Compound; System; Method; Internuclear separation R(Te–N) [angstrom]; Internuclear separation R(Te–O) [angstrom]; Bond angle ∠(N–Te–O) [deg]
gaseous Te(NEt2)(OH)⁻; doublet, anion of: (diethylamido)(hydroxo)tellurium; ωB97X-D3(BJ); 2.196; 2.179; 154